Computed values

[r2SCAN ΔSCF] amorphous InGaZnO4, In atom (with a share of the trapped electrons; neighbours O at 2.06, 2.22, 2.28 and 2.31 Å; nearest metal Ga at 2.62 Å; 1.58 Å from the defect) at an O vacancy (charge 0; the missing O was bonded to 2 In and 2 Ga; nearest metals In at 1.6 Å, Ga at 2.0 Å, Ga at 2.4 Å, In at 2.6 Å and Zn at 2.9 Å) (remark: not checked against measurements; a learned potential made the glass): In 3d core-level shift (CLS) from the mean In binding energy in the pristine film = -0.27 eV